Task: estimate the DFT-PBE result for Cu$_3$Al$_2$(001) (C2/m, #12) (4.2 Å thick film).
Answer: density of electronic states g(E) within roughly 0.2 eV on either side of the Fermi level 0.455 states/eV per atom

Q: What does DFT (LDA) give for RhCo$_2$(010) (Immm, #71) (7.2 Å thick film)?
A: The density of electronic states g(E) within roughly 0.2 eV on either side of the Fermi level is 1.702 states/eV per atom, the spin polarisation in the vicinity of the Fermi level is -39.30 % and the max. atomic spin moment m$_s$ is 1.831 Bohr magnetons.

Q: What does DFT-PBEsol give for In$_3$AuSn(010) (Cm, #8) (5.2 Å thick film)?
A: The density of electronic states g(E) within roughly 0.2 eV on either side of the Fermi level is 0.437 states/eV per atom.

Q: What does optB86b-vdW give for the (100) surface of V3B2 (P4/mbm) (11.5 Å film)?
A: The density of electronic states g(E) within roughly 0.2 eV on either side of the Fermi level is 0.638 states/eV per atom.

Task: estimate the DFT-PBEsol result for a film, in (001) orientation, of YNi (thickness: approx. 11 Å).
Answer: density of electronic states g(E) within roughly 0.2 eV on either side of the Fermi level 0.634 states/eV per atom

Task: estimate the DFT-PBE result for LuIn$_3$ (Pm$\bar{3}$m, #221).
Answer: density of electronic states g(E) within roughly 0.2 eV on either side of the Fermi level 0.430 states/eV per atom

Q: What does DFT-PBE give for Pt$_2$GeSi(110) (P4mm, #99) (9.8 Å thick film) (remark: doubtful)?
A: The density of electronic states g(E) within roughly 0.2 eV on either side of the Fermi level is 0.165 states/eV per atom.

Task: estimate the DFT-PBE result for a film, in (010) orientation, of BaScGeSi (~8 Å thick, indexed on the ordered crystal's axes, outermost Ge replaced by Al).
Answer: density of electronic states g(E) within roughly 0.2 eV on either side of the Fermi level 0.879 states/eV per atom

Q: What does DFT-PBE give for RuRhAl$_2$ (P4/mmm, #123)?
A: The density of electronic states g(E) within roughly 0.2 eV on either side of the Fermi level is 0.457 states/eV per atom, the modulus of rigidity (Hill average) is 111.0 GPa, the E$_{Hill}$ is 280.8 GPa, the elastic stiffness constant C$_{11}$ is 333.1 GPa, the elastic stiffness constant C$_{12}$ is 133.8 GPa and the elastic stiffness constant C$_{13}$ is 128.3 GPa.

Q: What does DFT-PBEsol give for the (11-20) surface of CuNiSeTe (R3m) (7.3 Å film)?
A: The density of electronic states g(E) within roughly 0.2 eV on either side of the Fermi level is 0.529 states/eV per atom.

Task: estimate the DFT-PBE result for B2 CoFe(110) (10.0 Å thick film).
Answer: density of electronic states g(E) within roughly 0.2 eV on either side of the Fermi level 0.657 states/eV per atom, spin polarisation in the vicinity of the Fermi level -53.26 % and max. atomic spin moment m$_s$ 2.863 Bohr magnetons

Task: estimate the RPBE result for HfGa(11$\bar{2}$0) (P$\bar{6}$m2, #187) (7.8 Å thick film).
Answer: density of electronic states g(E) within roughly 0.2 eV on either side of the Fermi level 0.820 states/eV per atom

Task: estimate the WC result for LiCdPtSn(110) (F$\bar{4}$3m, #216) (4.6 Å thick film) (remark: doubtful).
Answer: density of electronic states g(E) within roughly 0.2 eV on either side of the Fermi level 0.401 states/eV per atom

Task: estimate the DFT-PBEsol result for ζ-Nb$_4$C$_3$(11$\bar{2}$0) (6.2 Å thick film).
Answer: density of electronic states g(E) within roughly 0.2 eV on either side of the Fermi level 0.643 states/eV per atom

Task: estimate the WC result for a film, in (11$\bar{2}$0) orientation, of BaSi$_2$ (thickness ~10 Å, La replacing the outermost Ba atoms).
Answer: density of electronic states g(E) within roughly 0.2 eV on either side of the Fermi level 0.451 states/eV per atom

Task: estimate the DFT-PBEsol result for a (111) film of Cu (about 10 Å thick, with Pd for the outermost Cu).
Answer: density of electronic states g(E) within roughly 0.2 eV on either side of the Fermi level 0.401 states/eV per atom

Task: estimate the BLYP result for orthorhombic Mo$_2$C(010) (9.1 Å thick film).
Answer: density of electronic states g(E) within roughly 0.2 eV on either side of the Fermi level 0.714 states/eV per atom

Task: estimate the DFT-PBEsol result for Mg3Sn (P63/mmc).
Answer: density of electronic states g(E) within roughly 0.2 eV on either side of the Fermi level 0.471 states/eV per atom

Task: estimate the DFT-PBEsol result for a film, in (110) orientation, of CoTi (thickness ~12 Å, Al replacing the outermost Ti atoms).
Answer: density of electronic states g(E) within roughly 0.2 eV on either side of the Fermi level 0.813 states/eV per atom, spin polarisation in the vicinity of the Fermi level 8.71 % and max. atomic spin moment m$_s$ 0.331 Bohr magnetons

Q: What does DFT-PBE give for WMoC$_2$S$_2$(010) (Cm, #8) (3.7 Å thick film)?
A: The density of electronic states g(E) within roughly 0.2 eV on either side of the Fermi level is 0.514 states/eV per atom.

Q: What does DFT-PBE give for ZrGe (P6$_3$/mmc, #194)?
A: The density of electronic states g(E) within roughly 0.2 eV on either side of the Fermi level is 0.352 states/eV per atom and the avg. Fermi velocity v$_F$ is 4.486 10⁵ m/s.

Q: What does PW91 give for the (10-10) surface of PdNi (R-3m) (6.1 Å film)?
A: The density of electronic states g(E) within roughly 0.2 eV on either side of the Fermi level is 1.507 states/eV per atom, the spin polarisation in the vicinity of the Fermi level is -77.02 % and the max. atomic spin moment m$_s$ is 0.883 Bohr magnetons.

Task: estimate the DFT-PBEsol result for WCr$_2$P$_3$(11$\bar{2}$0) (P$\bar{6}$m2, #187) (9.3 Å thick film) (remark: doubtful).
Answer: density of electronic states g(E) within roughly 0.2 eV on either side of the Fermi level 1.077 states/eV per atom

Q: What does DFT-PBEsol give for RuCu (R$\bar{3}$m, #166)?
A: The density of electronic states g(E) within roughly 0.2 eV on either side of the Fermi level is 1.117 states/eV per atom and the avg. Fermi velocity v$_F$ is 4.009 10⁵ m/s.

Q: What does DFT-PBE give for PtBi$_2$ (I4/mmm, #139)?
A: The density of electronic states g(E) within roughly 0.2 eV on either side of the Fermi level is 0.436 states/eV per atom and the avg. Fermi velocity v$_F$ is 7.560 10⁵ m/s.

Q: What does DFT-PBE give for fcc Pd(111) (6.8 Å thick film)?
A: The density of electronic states g(E) within roughly 0.2 eV on either side of the Fermi level is 2.547 states/eV per atom.

Q: What does DFT-r2SCAN give for the (110) surface of Fe2CoPd (P4/mmm) (7.8 Å film)?
A: The density of electronic states g(E) within roughly 0.2 eV on either side of the Fermi level is 0.633 states/eV per atom, the spin polarisation in the vicinity of the Fermi level is -57.18 % and the max. atomic spin moment m$_s$ is 3.192 Bohr magnetons.

Q: What does DFT-PBEsol give for RuO$_2$(110) (I4$_1$/amd, #141) (5.4 Å thick film)?
A: The density of electronic states g(E) within roughly 0.2 eV on either side of the Fermi level is 1.085 states/eV per atom.

Task: estimate the DFT-PBE result for ZrTaC$_2$(110) (P4/mmm, #123) (4.6 Å thick film).
Answer: density of electronic states g(E) within roughly 0.2 eV on either side of the Fermi level 0.314 states/eV per atom

Q: What does DFT-r2SCAN give for a film, in (110) orientation, of Ta (thickness ~14 Å, Mo replacing the outermost Ta atoms)?
A: The density of electronic states g(E) within roughly 0.2 eV on either side of the Fermi level is 1.135 states/eV per atom.

Task: estimate the PW91 result for AgAl (R-3m).
Answer: density of electronic states g(E) within roughly 0.2 eV on either side of the Fermi level 0.347 states/eV per atom

Q: What does DFT-PBE give for hcp Au(0001) (P6$_3$/mmc, #194) (4.8 Å thick film) (remark: doubtful)?
A: The density of electronic states g(E) within roughly 0.2 eV on either side of the Fermi level is 0.314 states/eV per atom.